Calculated properties

## HI adsorbate on a clean NiAl(110) substrate, coverage 1.08 per nm², reacted: split into I (on Al and Ni) and H (on Ni), 1 I-H bond opened
r2SCAN+rVV10 results
remark: this method missed its lab check; other products may be lower
reactive adsorption energy from the gas (negative if exothermic): -2.17 eV

## TaBr5 adsorbed on hydroxylated α-Al2O3(0001), with 15.3 bridging OH per nm², coverage 0.73 per nm², reacted: TaOHBr5 (with OH from the surface, unbound)
rev-vdW-DF2//r2SCAN+rVV10 results
remark: not checked against measurements; other products may be lower
reactive adsorption energy from the gas (negative if exothermic): -1.19 eV

## COS adsorbed on Ru(0001), with a full layer of H in fcc hollows, coverage 0.99 per nm², reacted: CHSO (with H from the surface, on Ru)
rev-vdW-DF2 results
remark: not checked against measurements; other products may be lower
reactive adsorption energy from the gas (negative if exothermic): -0.72 eV

## PCl3/anatase TiO2(101) adsorption system with a bare substrate, coverage 0.86 per nm², reacted: split into PCl2 (on O and Ti) and Cl (on Ti), 1 P-Cl bond opened
r2SCAN+rVV10 results
remark: not checked against measurements; other products may be lower
reactive adsorption energy from the gas (negative if exothermic): -1.89 eV